Simulation summary

Calculations on an ordered monolayer of the thiol C18H38S (R-SH → RS* + ½ H2, R = octadecyl) on bare (100)-oriented ZrN surface (4.77 molecules per square nanometre, with 1 in the computational cell) with BEEF-vdW on rev-vdW-DF2 geometries (remark: this kind of calculation missed its lab check; such changes were mostly too negative) yield a change in work function on coating of 0.97 eV.
With transition-state theory with Eckart tunneling on PBE0-D3(BJ)//ωB97X-D3(BJ), we obtain for the bimolecular gas-phase abstraction step GeH3 + ZrF4 → GeH3F + ZrF3 (remark: not checked against measurements) a log10 of the rate constant in cm³ molecule⁻¹ s⁻¹ (100 °C, high-pressure limit) of -25.8, a log10 of the rate constant in cm³ molecule⁻¹ s⁻¹ (200 °C, high-pressure limit) of -22.4, a log10 of the rate constant in cm³ molecule⁻¹ s⁻¹ (300 °C, high-pressure limit) of -20.5 and a log10 of the rate constant in cm³ molecule⁻¹ s⁻¹ (400 °C, high-pressure limit) of -19.3.
With PBEsol + Kubo-Greenwood, we obtain for randomly placed Nb atoms on Ni sites in NiSi (Pnma) (6.2 per 100 lattice sites, or 12% of the Ni sites, atoms at rest, averaged over directions) (remark: a cell changed shape, which a film might not allow; not fully relaxed) a residual resistivity of 172 μΩ cm and a residual resistivity per defect concentration of 28 μΩ cm per % of sites.
Calculations on the band of the symmetric C-H stretch of CH3 bonded to Si (9 modes per cell) on CH3-functionalized Si(111) surface with one group bonded to each top-layer Si (cell covering 1.2 square nanometres) with r²SCAN+rVV10 (remark: not checked against measurements) yield an infrared intensity (per cell, field normal to the surface) of 29 km/mol.
With DD-PBE0 on HSE06 geometries, we obtain for the Se_P-V_In complex in InP (charge -1, spin 1/2, about Cs symmetry, nucleus: P with 4 In at 2.56 to 2.57 Å, 4.05 Å from the atom with the most spin) (remark: the isotropic part lacks core polarization) an isotropic ³¹P hyperfine coupling a of 26.0 MHz and an axial ³¹P hyperfine coupling b (A∥ = a + 2b) of 15.4 MHz.
Calculations on the reaction dmap* → CH3N(CH3)CH2C(CH3)O* + H* on Ni-terminated δ-Ni2Si(100) (axes b < a < c) precovered with 15.3 Si per nm² (1.05 nm² cell, dmap: 1-dimethylamino-2-propoxide) with rev-vdW-DF2 (remark: this method missed its lab check on clean surfaces' barriers; a structure isn't fully relaxed) yield an activation barrier from the adsorbed reactant of 2.04 eV and an energy of the transition state less that on the clean surface, both relative to the gas of 0.92 eV.
Calculations on the 9 non-hydroxyl O atoms (those within 4 Å of the defect) at interstitial H (charge -1; as a hydroxyl; nearest metals Ga at 2.5 Å, Ga at 2.6 Å, In at 2.7 Å, In at 3.2 Å and Ga at 3.2 Å) in a-In-Ga-O (cation ratio In:Ga = 1:2) with DFT-r2SCAN (remark: not checked against measurements; a learned potential made the glass; metals trap two of the electrons, and in HSE06 such forms are almost never as stable as charge +1; without the cell's charged background, about 0.2 eV higher per unit of positive charge) yield a mean initial-state O 1s binding-energy shift (relative to the same atoms without the defect) of -0.09 eV.
With transition-state theory on RPBE//r²SCAN+rVV10, we obtain for the reaction Se (adatom) + Si (top layer) → Se (top layer) + Si (adatom) (an adatom's exchange into the top layer) on clean Si0.5Ge0.5(001)-(2×1) with a_in-plane = a_Si (ε = −2.0%) (cell cross-section 2.36 nm² parallel to the surface) (remark: not checked against measurements; one random arrangement of the alloy) a log10 of the rate constant of crossing the barrier in s⁻¹ (400 °C) of 0.8, a log10 of the rate constant of crossing the barrier in s⁻¹ (600 °C) of 3.6, a log10 of the rate constant of crossing the barrier in s⁻¹ (800 °C) of 5.3 and a log10 of the rate constant of crossing the barrier in s⁻¹ (1000 °C) of 6.5.
Calculations on O_i near the a-Al2O3/a-InGaZn4O7 interface (depth of 0.1 Å in amorphous Al2O3 from interface 1, 2 O neighbor(s) in charge state +2, 2 Al and 3 Zn neighbor(s) in charge state -2) with DFT-HSE06 (remark: one site in one model; a metastable level; the glass itself may hold the carrier; not converged with the cell's size; its depth differs with its charge; this method missed its lab check; includes rebonding) yield a vertical level above valence band of amorphous InGaZn4O7 (charge +1 to 0) of 2.26 eV, a relaxation energy after the vertical transition (charge +1 to 0) of 1.63 eV and a mass-weighted displacement ΔQ between the charge states (+1/0) of 21.0 amu^½ Å.
With PBEsol on r²SCAN geometries, we obtain for interstitial La in amorphous Ta3N5 (q = +3, midgap Fermi level, mean over the most stable site in each supercell) (remark: not checked against measurements; a learned potential made the glass) a solution energy (against bulk La) of -6.15 eV and a solution energy (against a free La atom) of -10.89 eV.
With r²SCAN on HSE06 geometries, we obtain for an Ir_Ti center in tetragonal SrTiO3 (I4/mcm, #140) (charge 0, spin 1/2, about C1 symmetry, nucleus: Ti with 6 O at 1.88 to 2.03 Å, 3.91 Å from the atom with the most spin, mean of 2 alike) (remark: some of the distortion may be the host's own) a net spin on the atom (in its Voronoi cell) of 0.002 electrons.
With PBEsol on rescaled r²SCAN geometries, we obtain for a free-standing (010) slab, 0.17 nm thick, of PdSi (Pnma, #62) (thickness of 1 atomic plane) (remark: not checked against measurements; as cut, the layer is separate chains rather than a bonded sheet; partly reconstructed from the ideal cut) an excess energy over the bulk crystal (0 K) of 1.877 eV/atom and an excess energy per nominal surface area (0 K) of 1.77 J/m².
With RPBE, we obtain for Ta at the coincidence interface of Cu(001) with TiN(001) (one solute atom per 0.83 nm², matched at 13:9 surface cells, rotated by 33.7°, TiN strained by 1.5% and 1.5%) (remark: the same calculation in r2SCAN missed its lab check; an idealized interface, with no sites tried inside the TiN) a Rice-Wang change in the work of separation per solute atom (negative if embrittling) (solute on the Cu fracture surface) of 1.92 eV.
With DFT-HSE06, we obtain for a Zn_Cu center in cuprite Cu2O (μ_tot(q = +1) = 0 μB, μ_tot(q = 0) = 1 μB) a transition level above valence band (+1/0) of 1.34 eV and a transition level below conduction band (+1/0) of 0.69 eV.
Calculations on the reaction W(CH3)6* → W(CH2)(CH3)5* + H* on Si-terminated tetragonal WSi2(112) precovered with 4.8 I per nm² (1.24 nm² cell) with RPBE//rev-vdW-DF2 (remark: the surface itself rearranges; the layer rearranges into a higher form than its reference, and a lower one may exist; a lower path, on which other bonds change too, may exist; only an estimate, as no saddle converged) yield an energy of the transition state relative to the gas-phase reactant of 4.12 eV.
With transition-state theory on HSE06-D3(BJ)//r²SCAN+rVV10, we obtain for the reaction O-Ta(NMe2)4* + H2 → O-TaH(NMe2)3* + HNMe2 (co-reactant's ligand exchange; following O-H* + Ta(NMe2)5 → O-Ta(NMe2)4* + HNMe2; the grafted Ta is bonded to one O of the surface) on (101) surface of α-cristobalite SiO2 with 4.9 Q³ silanols per nm² (calculated in a cell of 1.63 square nanometers) (remark: r2SCAN+rVV10 missed its lab check on barriers) a log10 of the rate of crossing the barrier in s⁻¹ (from the gas at 1 Torr, per free site, 100 °C) of -8.7, a log10 of the rate of crossing the barrier in s⁻¹ (from the gas at 1 Torr, per free site, 200 °C) of -6.1, a log10 of the rate of crossing the barrier in s⁻¹ (from the gas at 1 Torr, per free site, 300 °C) of -4.4 and a log10 of the rate of crossing the barrier in s⁻¹ (from the gas at 1 Torr, per free site, 400 °C) of -3.2.